NbGa (Cmcm) by HSE06 hybrid DFT → mean Fermi speed 4.736 10⁵ m/s
Ta2In (I4/mmm, No. 139) by r2SCAN meta-GGA → density of states N(E) averaged over approximately EF ± 0.2 eV 0.653 states/eV per atom, mean Fermi speed 4.304 10⁵ m/s